Computed values

Crystal, Space group, Method, Net moment [μB per atom], experimental value
PdCsFrBr4, C2/m, r2SCAN+rVV10, 0.00, -
V2Mg3O8, R-3m, r²SCAN, 0.00, -
CrRbCs2F6, Fm-3m, r²SCAN, 0.30, -
MgLi, R-3m, r²SCAN, 0.00, -
CoSc4Ge, P4/mcc, r²SCAN, 0.00, -
IrTaTe4, C2/m, HSE06+D3, 0.00, -
C15 Co2Y, -, GGA-PBE, 0.62, "Co2Y (amorphous): saturation moment per atom 1.07 μB (per Co atom, extrapolated to 0 K)"
MgLiF3, R3c, PBE0, 0.00, -
Al2Bi2SrO7, I4/mmm, r2SCANh, 0.00, -
Yb3S2F4, I4/mmm, GGA-PBE, 0.19, -
Mn2SbAs, P-3m1, r²SCAN, 1.86, -
MnCdO3, R-3, GGA-PBE, 0.00, -
ZnRbSb, P63/mmc, HSEsol, 0.00, -
Cs2SiSe3, C2/m, HSEsol, 0.00, -
Tc4BaSb12, Im-3, r²SCAN, 0.31, -
Lu2Se3, Cmcm, r²SCAN, 0.00, -
MnNiK2Cl6, P21/m, r2SCAN+U+rVV10, 0.00, -
MoCo2Be20, Fd-3m, r²SCAN, 0.00, -
N2S6O3, P1, PBE+D3, 0.00, -
TaLiTeO6, P-421m, r²SCAN, 0.00, -
AlCrSi, P3212, r²SCAN, 0.33, -
TaKF6, R-3m, r2SCAN0, 0.00, -
MnMgK2F6, P4/mmm, r2SCAN+U, 0.00, -
TlCsI2, Fm-3m, HSEsol, 0.00, -